| Crystal | Space group | Case | Functional | Remark | Axial ZFS DSS from the spin-spin interaction alone [MHz] | Magnitude of the spin-spin contribution to the fine-structure parameter E [MHz] |
|---|---|---|---|---|---|---|
| diamond cubic Si | Fd-3m, #227 | B-vacancy complex, charge -1, spin 1, about C3v symmetry | r2SCAN on HSE06 geometries | such values missed their lab check; not corrected for spin contamination | 679 | 0.00 |
| alpha-quartz SiO2 | - | pair made of a Ga-on-Si substitution and a N-on-O substitution, charge 0, spin 1, about C1 symmetry | r2SCAN on HSE06 geometries | such values missed their lab check; not corrected for spin contamination; values under 150 MHz may be the supercell's | 50988 | 119 |
| MgO | Fm-3m, #225 | C-on-O substitution, charge +2, spin 1, about C2v symmetry | hybrid DFT (HSE06) | such values missed their lab check; this charge is never the stable one; not corrected for spin contamination; values under 150 MHz may be the supercell's | 22081 | 63 |
| anatase TiO2 | I41/amd | vacancy of Ti, charge 0, spin 1, about C1 symmetry | PBEsol on HSE06 geometries | such values missed their lab check; the state is in doubt; not corrected for spin contamination; values under 150 MHz may be the supercell's | 48123 | 100 |
| cubic Y2O3 | - | N-on-O substitution, charge +3, spin 1, about C1 symmetry | hybrid DFT (HSE06) | such values missed their lab check; this charge is never the stable one; not corrected for spin contamination | 36805 | 244 |
| C | Fd-3m, #227 | substitutional Cl atom, charge -1, spin 1, about C2v symmetry | PBEsol on HSE06 geometries | such values missed their lab check; not corrected for spin contamination | 3581 | 489 |
| wurtzite AlN | P6_3mc, #186 | C interstitial, charge 0, spin 1, about Cs symmetry | DD-PBE0 on HSE06 geometries | such values missed their lab check; the ground state is unsure; not corrected for spin contamination; values under 150 MHz may be the supercell's | 11974 | 65 |
| 4H-SiC | P6_3mc, #186 | Mg-on-Si substitution, 4H polytype, charge 0, spin 1, on the quasi-cubic site of Si, about Cs symmetry | hybrid DFT (HSE06) | such values missed their lab check; not corrected for spin contamination | 1639 | 210 |
| cubic BN | - | B vacancy, charge 0, spin 3/2, about Td symmetry | DD-PBE0 on HSE06 geometries | such values missed their lab check; not corrected for spin contamination; values under 150 MHz may be the supercell's | -1 | 0.00 |
| beta-Si3N4 | - | C interstitial, charge 0, spin 1, about Cs symmetry | hybrid DFT (HSE06) | such values missed their lab check; not corrected for spin contamination; values under 150 MHz may be the supercell's | 41901 | 107 |